Computed values

GePuRbS₄ in P1̄ by r2SCAN+rVV10 shifted to the HSE06 gap → refractive index in the long-wavelength limit 2.12, electronic dielectric constant 4.47, real part of the complex refractive index at 589 nm 2.19, Δn(λ → ∞) 0.118, birefringence Δn at 589 nm 0.147, Abbe coefficient 17